Computed values

formula, space group, method, remark, mixing energy relative to Li2H6PtO6 and Na2H6PtO6 in the P-3 structure [meV/atom]
NaLiH6PtO6, P3, optB86b-vdW, doubtful: it includes the strain energy of another functional's geometry, 10.39